DFT results

r²SCAN+U+rVV10 predicts that K2TlMnI6 (P1, #1) has a Mn–I nearest-neighbor distance of 2.81 Å, a Tl–I nearest-neighbor distance of 3.12 Å and a K–I nearest-neighbor distance of 3.49 Å. r²SCAN+rVV10 gives Fr4CdBi2 (R-3m, #166) a Cd–Bi nearest-neighbor distance of 2.73 Å, a Fr–Bi nearest-neighbor distance of 3.89 Å and a Fr–Cd nearest-neighbor distance of 4.07 Å. DFT (r2SCAN) predicts that V4Mo2Al3 (C2/m, #12) has a V–Mo nearest-neighbor distance of 2.53 Å, a dNN(V–V) of 2.54 Å and a V–Al nearest-neighbor distance of 2.67 Å. DFT (r2SCAN) gives TiNi4Pd (F-43m, #216) a dNN(Ni–Ni) of 2.33 Å, a Ni–Pd nearest-neighbor distance of 2.74 Å and a Ti–Ni nearest-neighbor distance of 2.74 Å. DFT (r2SCAN) gives Y4Rh3In (P4/mmm) an Y–Rh nearest-neighbor distance of 2.97 Å and an Y–In nearest-neighbor distance of 3.11 Å. DFT (r2SCAN) gives Mg2RhIn2 (Ibam, #72) a Mg–Rh nearest-neighbor distance of 2.69 Å and a Rh–In nearest-neighbor distance of 2.70 Å. r²SCAN+rVV10 gives Ba2NAt (R-3m, #166) a Ba–N nearest-neighbor distance of 2.82 Å and a Ba–At nearest-neighbor distance of 3.70 Å. r²SCAN+rVV10 gives CuMgCl4 (P21/c, #14) a Cu–Cl nearest-neighbor distance of 2.31 Å and a Mg–Cl nearest-neighbor distance of 2.46 Å. DFT (r2SCAN) gives Pr2Fe17C3 (R-3m, #166) a Fe–C nearest-neighbor distance of 1.91 Å, a dNN(Fe–Fe) of 2.38 Å and a Pr–C nearest-neighbor distance of 2.56 Å. DFT (r2SCAN) gives KPb2CuF8 (P-1, #2) a Cu–F nearest-neighbor distance of 1.76 Å, a Pb–F nearest-neighbor distance of 2.29 Å and a K–F nearest-neighbor distance of 2.63 Å. r²SCAN+rVV10 predicts that C18H22I2N2O7 (C2, #5) has a H–O nearest-neighbor distance of 0.97 Å, a H–N nearest-neighbor distance of 1.02 Å, a C–H nearest-neighbor distance of 1.08 Å, a C–O nearest-neighbor distance of 1.25 Å, a dNN(C–C) of 1.39 Å and a C–I nearest-neighbor distance of 2.10 Å. DFT (r2SCAN) gives Ti4PdCu (P4/mmm, #123) a Ti–Cu nearest-neighbor distance of 2.69 Å and a Ti–Pd nearest-neighbor distance of 2.78 Å.